Computed values

formula	system	method	remark	result
NH$_2$/H-terminated Si(100)-(2×1) (one of each per dimer, all NH$_2$ on the same side of the dimer row)	band of the Si-H stretch of SiH bonded to three Si (3 modes per cell) at the reacting site before the step N-H* + HfCl4 → N-HfCl3* + HCl, simulation cell of 1.2 nm²	r²SCAN+rVV10	-	mean length of the stretching bonds 1.498 Å; Cartesian force constant between the bond's two atoms (along the bond) 15.5 eV/Å²
α-cristobalite SiO$_2$(101) with a single-silanol density of 4.9 nm⁻²	band of the Hf-O stretch of OH bonded to Hf (mixed with the bend of OH bonded to Hf; the 2nd highest in wavenumber of 3 such; one mode per cell) at the reacting site before the step Hf-O-H* + HfCl4 → Hf-O-HfCl3* + HCl (earlier: HfCl4 binds at O-H and loses Cl as HCl, then H2O replaces the grafted group's Cl with OH, releasing HCl (three times)), simulation cell of 1.6 nm²	GGA-PBEsol	-	mean length of the stretching bonds 1.989 Å
(0001) surface of β-Si$_3$N$_4$ bearing 6.0 NH$_2$ and 6.0 NH per square nanometer	band of the symmetric C-H stretch of CH3 bonded to C (mixed with the antisymmetric C-H stretch of CH3 bonded to O; 2 modes per cell) at the reacting site after the step N-H* + Hf(MeCp)2Me(OMe) → N-Hf(MeCp)2(OMe)* + CH4, simulation cell of 1.5 nm²	rev-vdW-DF2	the product may have lower forms	mean length of the stretching bonds 1.103 Å